Computed values

substitutional N on an O site with added H near the amorphous Al2O3/amorphous InGaZn4O7 interface, depth in a-InGaZn4O7 = 2.2 Å, relative to interface 1 by TASK (remark: one site in one model; the glass itself may hold the carrier; the passivant doesn't stay bonded at the defect; includes a wider rearrangement of the stack; its depth differs with its charge; the same calculation in HSE06 missed its lab check) → transition level above valence band of amorphous InGaZn4O7 (+5/+1) 0.11 eV, transition level above valence band of amorphous InGaZn4O7 (+5/0) 0.16 eV
carbon interstitial close to the amorphous HfO2/amorphous InGaZn4O7 interface, 1.1 Å into the amorphous InGaZn4O7 from interface 2, bonded to 3 O at charge +4, bonded to 1 In + 2 O at charge 0 by TASK (remark: one site in one model; a metastable level in HSE06; its depth differs with its charge; the same calculation in HSE06 missed its lab check) → transition level above valence band of amorphous InGaZn4O7 (+3/+2) 1.03 eV